First-principles data

According to ωB97M-V//ωB97X-D3(BJ), gaseous InMe2(NEtMe) (name: (ethylmethylamido)dimethylindium) has a positive-ion energy change on relaxing from the neutral's geometry of -0.50 eV. According to ωB97X-D3(BJ), gaseous LaS⁻ (singlet, anion of: lanthanum monosulfide) has a La–S interatomic distance of 2.430 Å. At the rev-vdW-DF2 level, the cyclo-C(CC)CHCHC(CH)CHCH adsorption structure on Ru(0001) (remark: this method missed its lab check) shows a ΔE$_f$ [CH$_4$(g)/H$_2$(g) reference] of 8.54 eV. At the optB88-vdW//rev-vdW-DF2 level, Si$_2$H$_6$(ads) → SiH$_3$SiH$_2$(ads) + H(ads) on Rh(111) at a Si precoverage of 9.9 nm⁻² (1.01 nm² of surface per periodic cell) (remark: not checked against measurements) shows a reaction energy with each species adsorbed separately of -1.02 eV. According to r²SCAN+rVV10, MoO2Cl2 adsorbed on a full inhibitor layer of trimethoxy(propyl)silane (bound by Si(nPr)(OMe)3 → SiC5H13O2* + CH3O*; 1.3 per nm²) on clean (001) surface of C54-TiSi$_2$ (cell footprint 1.57 nm²) (remark: the slab has a lower form) has a d$_{min}$(O_molecule–Si_surface) of 1.75 Å, a d$_{min}$(O_molecule–Ti_surface) of 1.84 Å, a d$_{min}$(Mo_molecule–Si_surface) of 2.37 Å and an elevation of the precursor's Mo above the highest non-hydrogen atom of the undisturbed layer of -2.1 Å. At the PBEsol ΔSCF on r²SCAN geometries level, the ($\mathrm{P_{Si}}$ + $\mathrm{Hf_{Si}}$) complex in α-quartz SiO$_2$ (space group P3$_2$21) (charge +1, atom: Hf with 4 O at 1.90 to 2.00 Å, part of the defect) (remark: such values missed their lab check, which had only other elements; the frozen core may make Hf's shifts 10 to 20% too large) shows a Hf 4f binding energy minus that of hafnium substituting for silicon in charge state 0 of 1.22 eV. At the HSE06 on r²SCAN geometries level, an O atom (bonded to 2 In, 1 Ga and 1 Zn; 2.85 Å from the defect) at an O vacancy (charge 0; the missing O was bonded to 2 In, 1 Ga and 1 Zn; nearest metals Zn at 1.8 Å, Ga at 1.9 Å, In at 2.6 Å, In at 2.6 Å and Ga at 3.3 Å) in amorphous InGaZnO4 of low density (4.75 g/cm³) (remark: such values missed their lab check; a learned potential made the glass) shows a ¹⁷O quadrupole coupling C_Q (eQV_zz/h) of 3.08 MHz. At the rev-vdW-DF2 level, atomic F adsorbed on Mo/Si-terminated tetragonal MoSi2(110) (remark: this method missed its lab check on binding energies) shows a ΔG$_{ads}$ (harmonic approximation, 200 °C, 10 Pa) of -3.95 eV, a ΔG$_{ads}$ (harmonic approximation, 300 °C, 10 Pa) of -3.74 eV and a ΔG$_{ads}$ (harmonic approximation, 400 °C, 10 Pa) of -3.54 eV. At the r²SCAN-D4//PBE0-D3(BJ) level, gaseous Fe(hfac)3 (hfac: hexafluoroacetylacetonato) (remark: a ground state's spin is unsure) shows an energy of the doublet relative to the sextet of 10.6 kJ/mol and an energy of the quartet relative to the sextet of 52.3 kJ/mol. At the transition-state theory on r²SCAN+rVV10 level, the reaction [C4H10N]* + MoCl5 → Cl* + [C4H10N]MoCl4* at a full inhibitor layer of butylamine (bound by BuNH2 → C4H10N* + ½ H2; 5.9 per nm²), less one molecule per cell, on bare Mo(110) (1.54 nm² cell, gas at 10 Pa) (remark: not checked against measurements; from a constrained structure, not a true saddle; the top may be a constrained point on the way into the layer; with estimated vibrations) shows a log k$_b$ (base 10, backward reaction, s⁻¹) at 400 °C of -8.3 and a log10 of the fraction of impinging molecules that react at 400 °C of 0.0. At the scalar-relativistic MP2 level, the Se–Pt pair (neutral atoms, isolated) (zero of energy at infinitely separated atoms, lowest electronic state obtained) (remark: not checked against measurements; lacks spin-orbit coupling, which matters here) shows an interaction potential at an internuclear distance of 1.1 Å of 130.4 eV, an interaction potential at an internuclear distance of 1.2 Å of 79.45 eV, an interaction potential at an internuclear distance of 1.3 Å of 47.69 eV, an interaction potential at an internuclear distance of 1.4 Å of 27.68 eV, an interaction potential at an internuclear distance of 1.5 Å of 14.97 eV and an interaction potential at an internuclear distance of 1.6 Å of 6.925 eV. According to PBE0-D3(BJ)//ωB97X-D3(BJ), the gas-phase ion-pair formation e⁻ + ZrCpCl3 → ZrCl3⁺ + Cp⁻ + e⁻ (remark: not checked against measurements) has a thermochemical threshold at 0 K of 10.25 eV.